amorphous InGaZnO_x (In/Ga/Zn molar ratio 3/2/1), Ga atom (bonded to 5 O; 2.61 Å from the defect) at an O vacancy holding two H (charge +2; as one H on metal and a hydroxyl; the missing O was bonded to 2 In, 1 Ga and 1 Zn; nearest metals Zn at 1.8 Å, Ga at 1.9 Å, In at 2.8 Å, In at 2.8 Å and In at 3.2 Å) by LAK on r²SCAN geometries (remark: such values missed their lab check; a learned potential made the glass) => ⁷¹Ga NMR quadrupolar coupling parameter C_Q 26.4 MHz
H-Ge(110) surface with each top Ge atom singly terminated, etch step (*Ge)Ge(OH)3 + H2O(g) + NH3(g) → *GeH + Ge(OH)4(g) + NH3(g) (H2O breaking the last Ge-Ge back bond, with NH3 as the proton's relay; once the site has reacted with 2 H2O), 1.36 nm² cell by transition-state theory on RPBE//r²SCAN+rVV10 (remark: r2SCAN+rVV10 missed its lab check on barriers; this method's largest rise lies between other states) => log₁₀ of the surface reaction rate constant k (s⁻¹) from the adsorbed state at 25 °C -5.0, log₁₀ of the surface reaction rate constant k (s⁻¹) from the adsorbed state at 250 °C 2.4, log₁₀ of the surface reaction rate constant k (s⁻¹) from the adsorbed state at 600 °C 6.3